At the GGA-PBEsol level, a sheet of FeNiCr2O8 shows a mean NN distance of 1.875 Å, a distance between the outermost atomic planes of 1.921 Å, a lattice constant a of 5.670 Å, a length of lattice vector b of 9.782 Å, a mean separation ⟨d⟩ between nickel and its 6 closest neighbors of 1.887 Å and a mean separation ⟨d⟩ between iron and its 6 closest neighbors of 1.873 Å.